DFT results

r²SCAN50 run on CsSnBiI4Br2 (space group Cc) finished: calculated band gap = 5.19 eV
HSE06 hybrid DFT run on W2PtPd3 (110) (space group Pmm2), film 4.5 angstroms in thickness finished: calculated band gap = 0.00 eV